DFT results

r²SCAN+rVV10 run on (101) surface of α-cristobalite SiO2 with 4.9 Q³ silanols/nm², band of the symmetric Si-N stretch of N bonded to two C and Si (mixed with the symmetric N-C stretch of CH3 bonded to N; one mode per cell) at the reacting site after the step O-SiMe3* + SiH(NMe2)3 → O-SiH(NMe2)2* + SiMe3(NMe2) (earlier: SiMe3(NMe2) binds at O-H and loses NMe2 as HNMe2), 1.6 nm² per periodic cell (remark: the product may have lower forms) finished: mean length of the stretching bonds = 1.732 Å, Cartesian force constant between the bond's two atoms (along the bond) = 19.6 eV/Å², share of the named motion in the band = 47 %
PBEsol run on hydroxylated m-HfO2(001) with 7.6 bridging OH/nm², band of the antisymmetric Hf-O stretch of OH bonded to two Hf (mixed with the symmetric Hf-O stretch of OH bonded to two Hf; Hf-O stretch of OH bonded to two Hf; 2 modes per cell) at the reacting site after the step O-H* + O-HfCl3* → (O)2HfCl2* + HCl (earlier: HfCl4 binds at O-H and loses Cl as HCl; one surface proton had also moved), 1.1 nm² per periodic cell (remark: the product may have lower forms) finished: mean length of the stretching bonds = 2.133 Å
rev-vdW-DF2 run on amorphous InGaZnO4 surface with 6.9 OH groups per nm², band of the Mo-O stretch of O bonded to Mo (the higher in wavenumber of 2 such; one mode per cell) at the reacting site after the step O-H* + O-MoO2Cl* → (O)2MoO2* + HCl (earlier: MoO2Cl2 binds at O-H and loses Cl as HCl), 1.2 nm² per periodic cell (remark: one small patch, and a learned potential made the glass; the product may have lower forms) finished: mean length of the stretching bonds = 1.704 Å
PBEsol run on bare Ir(111), band of the Ir-H stretch of IrH bonded to 9 Ir (one mode per cell) at the reacting site after the step OH* → O* + H* (earlier: OH is adsorbed alone), 1.0 nm² cell (remark: the product may have lower forms) finished: mean length of the stretching bonds = 1.598 Å
rev-vdW-DF2 run on Si(100)-(2×1):H with one H bonded to each Si of every dimer, band of the C-C stretch of CH bonded to two C (mixed with the bend of CH bonded to two C; the 2nd highest in wavenumber of 4 such; one mode per cell) at the reacting site after the step Si-H* + SiPh(OMe)3 → Si-SiPh(OMe)2* + MeOH, 1.2 nm² per periodic cell (remark: the product may have lower forms) finished: mean length of the stretching bonds = 1.399 Å
rev-vdW-DF2 run on Ru(0001) covered by a quarter monolayer of hcp-hollow O in a (2×2) structure, band of the symmetric N-C stretch of CH3 bonded to N (4 modes per cell) at the reacting site after the step Hf(NMe2)4 → Hf(NMe2)3* + NMe2*, 1.0 nm² per periodic cell (remark: the product may have lower forms) finished: mean length of the stretching bonds = 1.465 Å
rev-vdW-DF2 run on β-Si3N4(0001) covered with NH2 (6.0 nm⁻²) and NH (6.0 nm⁻²), band of the antisymmetric Si-C stretch of CH3 bonded to Si (mixed with the rock of CH3 bonded to Si; the lower in wavenumber of 2 such; one mode per cell) at the reacting site after the step N-H* + SiMe3(NMe2) → N-SiMe2(NMe2)* + CH4, 1.5 nm² per periodic cell (remark: the product may have lower forms) finished: mean length of the stretching bonds = 1.883 Å
rev-vdW-DF2 run on OH/H2O-terminated GaN(0001) (3:1 ratio, all surface Ga atoms capped), band of the O-H stretch of OH bonded to Ga (2 modes per cell), 1.0 nm² per periodic cell (remark: the slab has an unscreened polarization field) finished: mean length of the stretching bonds = 0.976 Å